Simulation summary

(10-10)-plane 180° domain wall of wz-AlN, IDB* zigzag inversion domain boundary, -3% biaxial strain perpendicular to the c axis
functional: r²SCAN+rVV10
remark: not checked against measurements
wall energy: 292.6 mJ/m²
barrier to domain-wall propagation by one step, whole wall moving together: 737.1 mJ/m²
threshold field for barrier-free displacement of the whole domain wall at 0 K: 36 MV/cm
domain-to-domain polarization change, ΔP: 299.5 μC/cm2

amorphous InGaZnO_x (In/Ga/Zn molar ratio 4/1/1), O atom (bonded to 2 In and 1 Ga; 3.33 Å from the defect) at an O vacancy (charge +2; the missing O was bonded to 3 In and 1 Ga; nearest metals Ga at 2.1 Å, In at 2.5 Å, In at 2.5 Å, In at 2.6 Å and Zn at 2.8 Å)
functional: LAK on r²SCAN geometries
remark: such values missed their lab check; a learned potential made the glass
¹⁷O quadrupole coupling constant (C_Q): -2.87 MHz

silicon (#227), intrinsic stacking fault (ISF) on (111), n = 10×10²⁰ cm⁻³
functional: LDA on r²SCAN geometries
remark: not checked against measurements
fault energy per unit area: 46.7 mJ/m²

wurtzite ZnO (10-10) slab model (space group P63mc, 6 cation layers, no substrate), 2×1 lateral cell, bare surfaces
functional: r²SCAN+rVV10
remark: not checked against measurements
average Bader charge on the cations of cation plane 1, counting inwards from the surface (mean of the two sides): 1.24 e
average Bader charge on the cations of cation plane 2, counting inwards from the surface (mean of the two sides): 1.26 e
average Bader charge on the cations of cation plane 3, counting inwards from the surface (mean of the two sides): 1.27 e

OH-terminated amorphous Al2O3 (7.2 OH nm⁻²), surface Al atom (bonded to 6 O; 2.0 Å below the adsorbate-free surface's top heavy atom) beside reacted HCl (split into Cl (on Al) and H (on O)), adsorbate coverage of 0.90 per nm²
functional: PBEsol ΔSCF on r²SCAN+rVV10 geometries
remark: its lab check passed, but had no case like this; one small patch, and a learned potential made the glass; the surface is metastable, as it has a lower form; other products may be lower
EB(Al 2p3/2) − EB(substrate Al 2p3/2): 0.79 eV

the reaction Ru(EtCp)2(g) + 14 (CH3)2NNH2(g) → Ru(s) + 14 CH3NCH2(g) + 14 HCN(g) + 23 H2(g)
functional: optB88-vdW//rev-vdW-DF2
remark: this method missed its lab check, putting depositions too far uphill
reaction energy from total electronic energies: 24.64 eV
thermodynamic driving force as ΔG of reaction at 200 °C, each gas at 1 bar: -7.27 eV
thermodynamic driving force as ΔG of reaction at 300 °C, each gas at 1 bar: -12.51 eV
thermodynamic driving force as ΔG of reaction at 400 °C, each gas at 1 bar: -17.82 eV

amorphous InGaZnO_x (In/Ga/Zn molar ratio 1/3/2), O atom (bonded to 1 In, 1 Ga and 1 Zn; 2.15 Å from the defect) at an O vacancy (charge +2; the missing O was bonded to 3 Ga; nearest metals Ga at 1.7 Å, Ga at 1.9 Å, Zn at 3.1 Å, Zn at 3.3 Å and Ga at 3.4 Å)
functional: LAK on r²SCAN geometries
remark: such values missed their lab check; a learned potential made the glass; includes a lasting rearrangement of the glass; the sign means little, as η is near 1
¹⁷O quadrupole coupling constant (C_Q): 4.82 MHz

niobium trialuminide (#139), migration of the F interstitial, along the fastest axis, which lies in the (001) plane, F2 pressure of 1 bar, dilute-solution approximation, ignoring compound phases
functional: RPBE + harmonic transition-state theory on rescaled r²SCAN geometries and vibrations
remark: not checked against measurements; a lower path may have been missed; the barrier differs much at the rougher settings that chose the path
log10 permeability in atoms/(m·s) at 400 °C: 17.1
log10 permeability in atoms/(m·s) at 800 °C: 17.6

Cu at the Pd site of monolayer PdSe2 in the pentagonal phase (free-standing)
functional: r²SCAN+rVV10
remark: such values missed their lab check
(1+/0) CTL above the VBM: 0.12 eV
(1+/0) CTL below the CBM: 1.49 eV
(+1/0) charge transition level relative to the vacuum level: -5.49 eV
(0/1−) CTL above the VBM: 1.68 eV
(0/1−) CTL below the CBM: -0.07 eV
(0/-1) charge transition level relative to the vacuum level: -3.93 eV

(111)-oriented CoSi2 with a bare surface ending in the atomic planes Si, Co, Si, intact adsorbed Mo(CO)6, adsorbate coverage of 0.91 per nm²
functional: r²SCAN on r²SCAN+rVV10 geometries
remark: at best metastable, as a reacted form is lower
post-adsorption work function φ: 4.79 eV

L12 VRh3, r2SCAN-relaxed structure
functional: r²SCAN + SOC + Boltzmann transport with a constant mean free path
remark: the same calculation in r2SCAN missed its lab check
ordinary Hall coefficient R0 in the weak-field limit at 295 K (negative for electron-like carriers): 0.692 ×10⁻¹⁰ m³/C

freestanding ZrO2 membrane with (-101) faces and 8 cation layers, derived from the monoclinic P21/c polymorph, 35 Å² surface cell, each side modified by 1 × (−3 O, +2 N)
functional: HSE06 on r²SCAN+rVV10 geometries
remark: not checked against measurements
surface energy σ (mean of both faces, relative to the crystal and free NH3 and H2O at 0 K): 3.2 J m⁻²
energy with respect to the bulk monoclinic (P21/c) phase and isolated NH3 and H2O molecules at 0 K: 872.9 meV per cation
ΔE per 3 O → 2 N substitution (vs. bare film, NH3 in, H2O out, negative if favorable): 3.965 eV
magnitude of the vacuum potential step across the slab: 0.00 eV
Δ(E_vac − E_VBM) relative to the bare film (bulk VBM, mean of the two faces): 0.26 eV

amorphous In-Ga-Zn oxide (In:Ga:Zn = 1:4:1), O vacancy holding two H (charge +1; as two H on metals; the missing O was bonded to 3 Ga and 1 Zn; nearest metals Ga at 1.8 Å, Ga at 2.0 Å, Ga at 2.4 Å, Zn at 2.5 Å and Ga at 3.5 Å)
functional: LAK on r²SCAN geometries
remark: not checked against measurements; a learned potential made the glass; the structure isn't a minimum in HSE06; this form is never the stable one in HSE06
standard deviation of the full EPR spectrum due to In, Ga and H hyperfine splittings: 19.1 mT
root-mean-square width of the entire electron spin resonance spectrum arising from indium, gallium and hydrogen hyperfine interactions (neglecting the nucleus that broadens it most): 1.9 mT
spin participation ratio (as a fraction of a cell of about 170 atoms): 0.028

free-standing (101) slab of tetragonal (P42/nmc) HfO2 with 5 cation layers, planes indexed using lattice constants 3.6, 3.6, 5.2 Å, after adsorption of 2 H2O on each face of the 45 Å² cell
functional: one-shot HSE06 on r²SCAN+rVV10 orbitals and geometries
remark: not checked against measurements
parent-crystal ΔE vs. bulk monoclinic (P21/c): 155.5 meV per cation

prereactive complex for Mo(CO)5(g) + SiF(OH)(OSiH3)2(g) → MoH(OSiF(OSiH3)2)(CO)5(g), singlet; second reactant: a molecular model of a silanol beside a fluoride; surface modeled: silica
functional: r²SCAN-D4//ωB97X-D3(BJ)
remark: not checked against measurements
ΔH(298 K) relative to separated reactants: -86.2 kJ/mol

an isolated pair of neutral Ni and Pb atoms, lowest electronic state found, the interaction energy over the bare nuclei's repulsion
functional: scalar-relativistic r²SCAN
remark: not checked against measurements
screening function at an interatomic distance of 0.8 Å: 0.0119
screening function at an interatomic distance of 0.9 Å: 0.00827

Ruddlesden-Popper Sr3Ti2O7 with 4 Ba for Sr in 2 formula units, lowest arrangement found, stress-free, space group Fmm2, the ideal Ruddlesden-Popper cell's axes a ≤ b
functional: r²SCAN+rVV10
remark: not checked against measurements
unit cell parameter a: 3.959 Å
cell parameter along the b axis: 3.959 Å
cell length c: 21.071 Å
unit-cell volume per formula unit (V/Z): 165.13 Å3
⟨B–X–B⟩ angle (B = octahedral cation, X = bridging anion): 176.1 °
largest departure of a unit-cell angle from 90°: 0.1 °

reaction Zr(OH)3⁺(g) → Zr(OH)2(g) + OH⁺(g)
functional: ωB97M-V//ωB97X-D3(BJ)
remark: not checked against measurements; a ground state's spin is unsure
dissociation energy D_0: 12.40 eV

gaseous boron trifluoride (BF3), F atom (bonded to B; one of 3 alike), single molecule in vacuum
functional: HSE06 ΔSCF on r²SCAN+rVV10 geometries
F 1s BE (vs. E_vac, one-point calibration to experiment): 694.81 eV
F 1s XPS chemical shift referenced to the F atom bonded to H in the free HF molecule: 0.50 eV

pristine Ir(111), Cl atom (bonded to 3 Ir of the surface; one of 2 alike) of reacted SOCl2 (split into OS (on Ir) and 2 × Cl (on Ir)), adsorbate coverage of 0.98 per nm²
functional: r²SCAN ΔSCF on r²SCAN+rVV10 geometries
remark: other products may be lower
Cl 2p3/2 BE (vs. EF, one-point calibration to experiment): 198.69 eV

thermal ALD of RuSi on Ru/Si-terminated CsCl-type RuSi(110) from Ru(tmm)(CO)3, then Si2H6, doses: 10 Pa for 2 s then 100 Pa for 10 s, with 5 s purges, tmm: trimethylenemethane
functional: a mean-field microkinetic model on optB88-vdW//rev-vdW-DF2 (worse than guessing on published processes)
remark: this model missed its lab check; the model has no sink for the precursor's carbon, so any that stays limits growth; no growth of RuSi, with solid SiC favoured; that may be false, as this functional puts deposition too far uphill; not yet steady
net growth per cycle of ruthenium at a deposition temperature of 300 °C: 0.00 atoms/nm²
net growth per cycle of silicon at a deposition temperature of 300 °C: 0.0063 atoms/nm²
net growth per cycle of ruthenium at a deposition temperature of 400 °C: 0.00 atoms/nm²
net growth per cycle of silicon at a deposition temperature of 400 °C: 0.0074 atoms/nm²

SiO2/Al0.25Ga0.75N structure with polar interfaces, Ga atom (bonded to 4 N at 1.95 to 1.96 Å; 5.8 Å into the Al0.25Ga0.75N from the interface at the metal face (0001) of Al0.25Ga0.75N) in a stack
functional: PBEsol ΔSCF on HSE06 geometries
remark: atoms' shifts narrowly missed their lab check; one small model of the interface
Ga 2p core-level shift with respect to the mean binding energy in the Al0.25Ga0.75N interior: -0.01 eV
initial-state contribution to the Ga 2p core-level shift relative to the mean line inside the Al0.25Ga0.75N: -0.01 eV
screening contribution to the Ga 2p binding energy shift relative to the average in the Al0.25Ga0.75N interior: 0.00 eV

gas-phase reaction Cu(acac) + H2O → Cu(OH) + Hacac, acac: acetylacetonato
functional: r²SCAN-D4//PBE0-D3(BJ)
remark: not checked against measurements
reaction enthalpy ΔHr at T = 298 K: 112.4 kJ/mol

InGaZnO4 in the amorphous phase, O atom (bonded to 1 In and 2 Ga; 3.04 Å from the defect) at interstitial H (charge -1; as a hydroxyl; nearest metals Ga at 2.4 Å, Ga at 2.6 Å, Zn at 2.9 Å, In at 2.9 Å and Zn at 3.0 Å)
functional: r2SCAN meta-GGA
remark: such values missed their lab check; a learned potential made the glass; it may ionize in a larger cell; metals trap two of the electrons, and in HSE06 such forms are almost never as stable as charge +1; includes a lasting rearrangement of the glass
¹⁷O quadrupole coupling constant (C_Q): 5.06 MHz
electric field gradient asymmetry parameter: 0.15

the aqueous cleavage of the Si-N bond of Si(CH3)2(NH2)-NHSiH3 (a cluster model of SiCN) by HF, 3 further explicit waters, etchant at 1 mol/L, associative path
functional: ωB97M-V/SMD//B3LYP-D4
remark: this method missed its lab check; probably overstates the barrier, as another protonated group would leave first; ωB97M-V's Si-N barriers are far below those from measured etch rates
Gibbs energy of activation at 25 °C taken as the largest increase from the reactants or any preceding minimum: 58.9 kJ/mol
lg(k/s⁻¹) per bond from Eyring theory at 25 °C and c(etchant) = 1 mol/L: 2.5
per-bond log_10(k_TST/L mol⁻¹ s⁻¹) at 25 °C in the dilute limit: 7.4

NH2 overlayer on Rh(111), cell cross-section 1.01 nm^2
functional: optB88-vdW//rev-vdW-DF2
remark: lies above a mixture of thinner and denser layers in rev-vdW-DF2
average formation energy per adsorbate with respect to NH3 and H2 gases, 9.9 adsorbates/nm²: -0.05 eV

regular Si-N bond near the interface of Si2N2O on Si(001), 2.2 Å into the amorphous Si2N2O from interface 1, total charge 0, reaction: Si-N + HF → Si-F + H-N
functional: HISS
remark: one path at one site in one model; the bonds that change differ from those named; may include a change elsewhere in the stack; not checked against measurements
reaction energy (negative = exothermic): -2.02 eV

pristine (001) facet of C54-type TiSi2, surface Ti atom (bonded to 8 Si, and to Cl and Zr of the adsorbate; level with the adsorbate-free surface's top heavy atom; one of 2 alike) beside intact adsorbed ZrCl4, adsorbate coverage of 0.64 per nm²
functional: RPBE ΔSCF on r²SCAN+rVV10 geometries
remark: its lab check passed, but had no case like this; the thin slab distorts; the surface is metastable, as it has a lower form; partly dissociated, with a bond stretched by over 18%; its calibration, in a metal, may not carry over
Ti 2p3/2 BE (vs. EF, one-point calibration to experiment): 453.95 eV

4H-silicon carbide (#186), Ir-for-Si substitution, 4H structure, h site of the Si sublattice, defect charge +1, 1 × 10^20 defects per cm³, scattering by free carriers omitted, mean over directions
functional: HSE06 (partly with r²SCAN force constants) + T-matrix and Boltzmann transport
remark: the same calculation in r2SCAN missed its lab check on dopants that give free carriers; the defect's scattering is probably a little low; from a small supercell, whose images affect the defect strongly
phonon thermal conductivity at 300 K with defect-induced force-constant changes but no mass difference: 343 W/m·K

one Mg atom on free-standing graphene with a six-atom hole (one ring)
functional: RPBE on r²SCAN+rVV10 geometries
remark: the same calculation in r2SCAN+rVV10 missed its lab check
binding energy at the most stable site, relative to the free atom (positive = bound): 4.30 eV
energy at the global minimum site vs. adatom on the pristine sheet: -4.35 eV

alpha-quartz SiO2 (P3221), C on O's site next to interstitial Cu, charge +1, spin 1, about C1 symmetry, nucleus: C with 2 Si at 1.79 Å and 1 Cu at 1.90 Å, part of the defect and with the most spin
functional: HSE06 hybrid DFT
remark: the ground state is unsure
isotropic ¹³C hyperfine coupling constant: 62.0 MHz
¹³C anisotropic hyperfine parameter b (A∥ = a + 2b): -25.9 MHz
spin-up minus spin-down electron count in the atom's Voronoi cell: 1.137 electrons
s-projected spin magnetization within the atom's PAW sphere: 0.037 electrons
PAW-sphere p spin population of the atom: 0.555 electrons

amorphous In-Ga-Zn oxide (In:Ga:Zn = 5:1:3), O atom (of a hydroxyl; neighbours In at 2.18 Å (which has 6 O), Zn at 2.20 Å (6 O), In at 2.25 Å (6 O); H at 0.978 Å; 0.98 Å from the defect) at interstitial H (charge +1; as a hydroxyl; nearest metals In at 2.6 Å, Zn at 2.6 Å, In at 2.6 Å, In at 2.6 Å and In at 2.7 Å)
functional: LAK with a full core hole on r²SCAN geometries
remark: such values missed their lab check; a learned potential made the glass
ΔE_onset (O K-edge XAS, relative to the same atom without the defect): 2.38 eV
O K-edge absorption centroid shift relative to the same atom without the defect: 1.04 eV